PBEsol on HSE06 geometries gives a complex of Fe on the Ga site and In on the Ga site in GaN (gallium nitride) (charge 0, spin 5/2, about Cs symmetry, nucleus: Ga with 4 N at 1.94 to 1.95 Å, 3.15 Å from the atom with the most spin, mean of 2 alike) a ⁶⁹Ga quadrupole coupling constant of 3.55 MHz and a net spin within the atom's Voronoi cell of 0.013 electrons.